Simulation summary

wurtzite GaN alloyed with La at 33.3% of the cation sites, (0001) film, biaxial strain ε = -2%, one quasi-random cation arrangement in a Ga32La16N48 cell by LDA (remark: not checked against measurements; functionals disagree widely) → square of the thickness-mode electromechanical coupling factor k_t 0.3 %
wurtzite GaN with Sc on 37.5% of the cation sites, stress-free, one quasi-random Ga30Sc18N48 cell by HSE06 (remark: not checked against measurements) → square of the thickness-mode electromechanical coupling factor k_t 10.5 %
wurtzite Al0.75Sc0.25N alloyed with B at 2.08% of the cation sites, cell and ions relaxed to zero stress, single Al35Sc12BN48 SQS cell by LDA (remark: the same calculation in r2SCAN+rVV10 missed its lab check) → square of the thickness-mode electromechanical coupling factor k_t 19.7 %
wurtzite GaN with Li on 12.5% of the cation sites and P on 12.5% of the cation sites, stress-free, one quasi-random Ga36Li6P6N48 cell by r2SCAN (remark: not checked against measurements) → square of the thickness-mode electromechanical coupling factor k_t 0.2 %
wurtzite Al0.67Sc0.33N with In on 4.17% of the cation sites, stress-free, one quasi-random Al30Sc16In2N48 cell by r2SCAN+rVV10 (remark: this method missed its lab check) → square of the thickness-mode electromechanical coupling factor k_t 20.6 %
wurtzite GaN with Ca on 25% of the cation sites and Sn on 25% of the cation sites, stress-free, one quasi-random Ga24Ca12Sn12N48 cell by r2SCAN (remark: not checked against measurements; the gap is narrow, which makes responses unsure) → square of the thickness-mode electromechanical coupling factor k_t 5.5 %
wurtzite AlN alloyed with Sc at 33.3% of the cation sites, (0001) film, biaxial strain ε = +1%, one quasi-random cation arrangement in an Al32Sc16N48 cell by r2SCAN (remark: the same calculation in r2SCAN+rVV10 missed its lab check) → square of the thickness-mode electromechanical coupling factor k_t 25.3 %
wurtzite AlN alloyed with Yb at 25% of the cation sites, cell and ions relaxed to zero stress, single Al36Yb12N48 SQS cell by r2SCAN (remark: the same calculation in r2SCAN+rVV10 missed its lab check) → square of the thickness-mode electromechanical coupling factor k_t 12.4 %
wurtzite-type GaN with calcium substituted on 8.33% and silicon on 8.33% of the cation sites, (0001) film, biaxial strain ε = +2%, one quasi-random cation arrangement in a Ga40Ca4Si4N48 cell by PBEsol (remark: not checked against measurements) → square of the thickness-mode electromechanical coupling factor k_t 3.8 %
wurtzite AlN alloyed with Sc at 27.1% of the cation sites, (0001) film, biaxial strain ε = -1%, one quasi-random cation arrangement in an Al35Sc13N48 cell by PBEsol (remark: the same calculation in r2SCAN+rVV10 missed its lab check) → square of the thickness-mode electromechanical coupling factor k_t 13.3 %
wurtzite Al0.75Sc0.25N with Mg on 8.33% of the cation sites and Si on 8.33% of the cation sites, stress-free, one quasi-random Al28Sc12Si4Mg4N48 cell by r2SCAN (remark: the same calculation in r2SCAN+rVV10 missed its lab check) → square of the thickness-mode electromechanical coupling factor k_t 15.1 %
wurtzite Ga0.75Sc0.25N alloyed with B at 2.08% of the cation sites, cell and ions relaxed to zero stress, single Ga35Sc12BN48 SQS cell by HSE06 (remark: not checked against measurements) → square of the thickness-mode electromechanical coupling factor k_t 6.8 %
wurtzite ZnO with Ge on 4.17% of the cation sites and compensating vacancies on 4.17% of the cation sites, stress-free, one quasi-random Zn44Ge2O48 cell by PBEsol (remark: not checked against measurements; the gap is narrow, which makes responses unsure) → square of the thickness-mode electromechanical coupling factor k_t 7.1 %
wurtzite ZnO with Sr on 16.7% of the cation sites, stress-free, one quasi-random Zn40Sr8O48 cell by HSE06 (remark: not checked against measurements) → square of the thickness-mode electromechanical coupling factor k_t 9.4 %
wurtzite ZnO alloyed with Cd at 8.33% of the cation sites, cell and ions relaxed to zero stress, single Zn44Cd4O48 SQS cell by HSE06 (remark: not checked against measurements) → square of the thickness-mode electromechanical coupling factor k_t 7.7 %
w-GaN:Sc with Sc at 25% of cation sites, filling adjacent (0001) cation layers successively, Ga36Sc12N48 cell at its equilibrium lattice parameters by r2SCAN+rVV10 (remark: not checked against measurements) → square of the thickness-mode electromechanical coupling factor k_t 2.0 %
wurtzite-type AlN with calcium substituted on 16.7% and silicon on 16.7% of the cation sites, (0001) film, biaxial strain ε = +3%, one quasi-random cation arrangement in an Al32Ca8Si8N48 cell by r2SCAN+rVV10 (remark: this method missed its lab check) → square of the thickness-mode electromechanical coupling factor k_t 10.8 %
wurtzite-type AlN with zinc substituted on 8.33% and hafnium on 8.33% of the cation sites, (0001) film, biaxial strain ε = +2%, one quasi-random cation arrangement in an Al40Zn4Hf4N48 cell by r2SCAN+rVV10 (remark: this method missed its lab check) → square of the thickness-mode electromechanical coupling factor k_t 14.9 %
wurtzite Al0.75Sc0.25N alloyed with In at 8.33% of the cation sites, cell and ions relaxed to zero stress, single Al32Sc12In4N48 SQS cell by PBEsol (remark: the same calculation in r2SCAN+rVV10 missed its lab check) → square of the thickness-mode electromechanical coupling factor k_t 14.9 %
wurtzite ZnO alloyed with Cd at 25% of the cation sites, (0001) film, biaxial strain ε = +3%, one quasi-random cation arrangement in a Zn36Cd12O48 cell by LDA (remark: not checked against measurements; the gap is narrow, which makes responses unsure) → square of the thickness-mode electromechanical coupling factor k_t 19.7 %
wurtzite-type AlN with indium substituted on 16.7% and yttrium on 16.7% of the cation sites, cell and ions relaxed to zero stress, single Al32In8Y8N48 SQS cell by r2SCAN (remark: the same calculation in r2SCAN+rVV10 missed its lab check) → square of the thickness-mode electromechanical coupling factor k_t 8.2 %
wurtzite Ga0.75Sc0.25N alloyed with Gd at 8.33% of the cation sites, cell and ions relaxed to zero stress, single Ga32Sc12Gd4N48 SQS cell by HSE06 (remark: not checked against measurements) → square of the thickness-mode electromechanical coupling factor k_t 10.5 %
wurtzite GaN alloyed with Y at 8.33% of the cation sites, (0001) film, biaxial strain ε = +2%, one quasi-random cation arrangement in a Ga44Y4N48 cell by LDA (remark: not checked against measurements) → square of the thickness-mode electromechanical coupling factor k_t 6.2 %
wurtzite Al0.75Sc0.25N alloyed with La at 4.17% of the cation sites, cell and ions relaxed to zero stress, single Al34Sc12La2N48 SQS cell by HSE06 (remark: the same calculation in r2SCAN+rVV10 missed its lab check) → square of the thickness-mode electromechanical coupling factor k_t 13.2 %